Simulation summary

1. a-InGaZnO₄, O atom (bonded to 2 In, 1 Ga and 1 Zn; 2.94 Å from the defect) at an O vacancy holding one H (charge +1; as H on metal; the missing O was bonded to 3 In and 1 Zn; nearest metals Zn at 2.1 Å, In at 2.1 Å, In at 2.6 Å, In at 2.8 Å and Ga at 3.0 Å): HSE06 on r2SCAN geometries (remark: such values missed their lab check; a learned potential made the glass; the structure isn't a minimum in HSE06) quadrupole coupling C_Q of ¹⁷O 2.16 MHz